Simulation summary

compound & symmetry & system & functional & interatomic distance d_Li–N from the defect Li, averaged over 4 adjacent N atoms [Å] \\
\hline
wurtzite GaN & P63mc & Ge on Ga's site next to Li on Ga's site, charge -1, Cs symmetry & HSE06 at r2SCAN's lattice & 2.042 \\